{"compound": "KLaZr2O6", "space_group": "I-42m", "system": "-1.2% (001) biaxial strain", "method": "PBEsol", "average electron effective mass [mₑ]": 1.23}
{"compound": "GeSi3", "space_group": "P2/m", "method": "SevenNet-0 (machine-learned potential)", "cell volume per atom [Å^3/atom]": 21.1}
{"compound": "MgSc2C2", "space_group": "P-6m2", "system": "+0.5% (0001) biaxial strain", "method": "AM05", "lowest Γ-point phonon frequency excluding acoustic modes (imaginary reported as negative) [cm^-1]": 108.2}
{"compound": "RhCo3", "space_group": "Cmmm", "method": "PBE", "maximum first-shell bond length around rhodium [Å]": 2.592}